DFT results

HSE06@PBE run on Cs₂HgO₂ (I4/mmm) finished: theoretical E_g^dir = 3.675 eV
GGA-PBEsol run on NiCu₅ (C2/m), (010) facet, d_slab = 7.5 Å finished: DOS within ~0.2 eV of E_F = 0.464 states/eV per atom
r²SCAN run on ordered Ge₀.₅Si₄.₅C (P1), neutral Si monovacancy (site 9 of 9), 24-atom cell, chemical potentials of the pure elements finished: formation enthalpy = 2.6 eV
PET-OMat-S+D3(BJ) (machine-learned potential) run on In5BN4P2 (P3m1), Ge substituting for In (site 1 of 5), 1 in 15 finished: substitution energy = 0.3 eV